Computed values

Task: estimate the HSE06 at r2SCAN's lattice result for N on O's site next to Ta on Zr's site in monoclinic ZrO2 (space group P21/c) (charge 0, at a 4-fold site of O, C1 symmetry).
Answer: N–Ta bond length at the defect 1.977 Å